Formula & Space group & System & Theory & Calculated direct band gap [eV] \\
\hline
MgCdZn2O4 & R3m, rhombohedral & - & PBE+D3(BJ) & 0.568 \\
SnGeO4 & Cmmm & -2% biaxial strain in the (001) plane & PBE0@PBE & 3.741 \\